compound & symmetry & system & functional & remark & result \\
\hline
Sr$_{7}$NiSn$_{8}$O$_{24}$ & Pm, no. 6 & - & r2SCANh & the magnetic order is undecided & magnetic moment 0.05 μ_B/atom \\
delafossite CuAlO$_{2}$ & R-3m, no. 166 & H$_{\mathrm{i}}$ & the study of a defect in HSE06 (with r2SCAN's lattice and size correction) & - & HSE06 donor ionization energy 2.73 eV; acceptor transition level of the defect above the valence band maximum (HSE06) 2.26 eV; deepest defect energy level above the VBM or below the CBM, whichever is closer (DFT-HSE06) 1.24 eV; formation energy of interstitial H⁺ at the valence band maximum (HSE06, relative to H$_{2}$ gas) 1.31 eV \\